Simulation summary

rev-vdW-DF2 predicts that NO adsorbed on Si-terminated NiSi2(111) precovered with 15.6 Si per nm² (1.15 nm² cell) (remark: the surface itself rearranges) has a minimum adsorbate–surface N–Si distance of 1.82 Å, a minimum adsorbate–surface O–Si distance of 1.75 Å and an intra-adsorbate N–O bond length of 1.46 Å.